Calculated properties

[r2SCAN] CsK(ClO4)2 (R-3m): O 2p orbital occupancy per atom = 4.7, oxygen 2p band centre (filled states only, valence band top at zero) = -2.49 eV
[r2SCAN] NiLuB4 (Pbam, orthorhombic): interband ε2 at 3 eV = 11, interband ε2 at 5 eV = 9.1
[HSE06] NaBa2ReN4 (P21/m): calculated electronic band gap = 3.20 eV
[r2SCAN] Al4Au4Sr (I4/m, tetragonal): atomic volume = 20.7 Å3/atom
[r2SCAN] Al4Pt3NiSr2 (P-4m2, tetragonal): abs. cross section per particle volume (small sphere in water, 400–700 nm) = 28 μm²/μm³, abs. cross section per particle volume (small sphere in water, 700–1350 nm) = 5.1 μm²/μm³
[r2SCAN+U] α-manganese orthogermanate: K/G = 2.58, longitudinal wave speed cL = 6.19 km/s, shear-wave speed cs = 3.13 km/s, Debye-averaged speed of sound = 3.51 km/s, TD = 453 K, amorphous limit of the lattice thermal conductivity = 1.3 W/m·K [observed: longitudinal speed of sound = 6.1 km/s (olivine structure, polycrystal, bulk density 4.72 g/cm3), transverse speed of sound = 3.3 km/s (olivine structure, polycrystal, bulk density 4.72 g/cm3)]
[r2SCAN + spin-orbit coupling] RhRbTeO6 (P312, trigonal): magnetic anisotropy constant K = -4.58 MJ/m³, E_MCA = -4.3 meV per magnetic atom
[r2SCAN+rVV10] C6H15NO4 (P-3): formation energy from the elements = -0.36 eV atom⁻¹